DFT results

Q: What does r2SCAN-D4//ωB97X-D3(BJ) give for the gas-phase dissociative ionization e⁻ + Ir(thd)(CO) → Ir(CO) + thd⁺ (rearranged) + 2 e⁻ (thd: 2,2,6,6-tetramethyl-3,5-heptanedionato) (remark: not checked against measurements)?
A: The reaction threshold energy from thermochemistry at 0 K is 9.91 eV.

Task: estimate the r2SCAN+rVV10 result for the reaction ZrCl4 → ZrCl3* + Cl* at a full inhibitor layer of butanethiol (bound by BuSH → C4H9S* + ½ H2; 5.6 per nm²) on bare TiN(100) slab (supercell area of 1.78 nm²) (remark: other bonds change too; the inhibitors move aside, over an unknown barrier; the reference layer relaxed to a lower form).
Answer: net Bader charge of the reacting Zr atom at the TS 2.28 e and net Bader charge of the reacting Cl atom at the TS -0.69 e

Task: estimate the r2SCAN ΔSCF on r2SCAN+rVV10 geometries result for a C atom (in C4H13HfN2O; bonded to 3 H and N; C-N 1.47 Å; one of 3 alike) of the adsorbed product of the step O-Hf(C5H5)(NMe2)2* + H2O → O-Hf(NMe2)2(OH)* + CpH (earlier: HfCp(NMe2)3 binds at O-H and loses NMe2 as HNMe2) on silanol-terminated SiO2 (α-cristobalite, (101) face) with 4.9 single ≡Si–OH sites per nm² (surface coverage 0.61 nm⁻²) (remark: not checked against measurements; the product may have lower forms).
Answer: shift in C 1s core-electron binding energy (CEBE) from C coordinated to 3 H and one N in an isolated HfCp(NMe2)3 molecule 0.23 eV, initial-state contribution to ΔE_B(C 1s), referenced to the C site with one N and 3 H neighbors in Hf(C5H5)(NMe2)3(g) 0.66 eV and final-state (relaxation) contribution to the C 1s binding-energy shift vs C bound to 3 H and one N in gaseous CpHf(NMe2)3 -0.43 eV

Task: estimate the r²SCAN result for a Si dangling bond (backed by three Si, a model of the Pb1 centre) with added F near the interface of nitrided SiO2 on Si(001) (Si side of interface 2, d = 0.6 Å) (remark: one site in one model; the site was built around H, so may be tight; a lower structure may be missing; not checked against measurements).
Answer: binding energy (positive = bound) relative to interstitial F located 8.7 Å into the Si, with the Fermi level at the Si valence band maximum 2.73 eV, BE vs. interstitial F at depth 8.7 Å in Si (E_F at Si midgap, positive = bound) 3.11 eV and energy gained on trapping F from an interstitial site 8.7 Å deep in the Si with E_F at the bottom of the Si conduction band 2.99 eV